Simulation summary

HSE06 predicts that monoclinic Pb$_{4}$CaSe$_{2}$S$_{3}$ [C2/m] (remark: doubtful: it includes the strain energy of another functional's geometry) has an energy relative to the composition-weighted average of CaPb$_{4}$S$_{5}$ and CaPb$_{4}$Se$_{5}$ in their I4/m forms of 7.046 meV/atom.
HSE06 gives tetragonal Pb$_{4}$CaSe$_{4}$S [I4/m] (remark: doubtful: it includes the strain energy of another functional's geometry) an energy relative to the composition-weighted average of CaPb$_{4}$S$_{5}$ and CaPb$_{4}$Se$_{5}$ in their I4/m forms of 3.106 meV/atom.